formula; symmetry; theory; remark; top zone-centre optical mode [1/cm]
Na2TlPS4; I-42m; PBEsol; without LO-TO splitting; 524
RbVCl6; C2/m; PBEsol; without LO-TO splitting; 344
YPtPdIn; F-43m; PET-MAD-S 1.6 (machine-learned potential); without LO-TO splitting; 172
AgAl8; I4/mmm; PBEsol; without LO-TO splitting; 293